DFT results

DFT-PBE gives Rh3Ru7 [P3m1] ((10-10)-plane biaxial strain: +1%) an electronic DOS in a window of about ±0.2 eV centered on the Fermi energy of 0.994 states/eV per atom.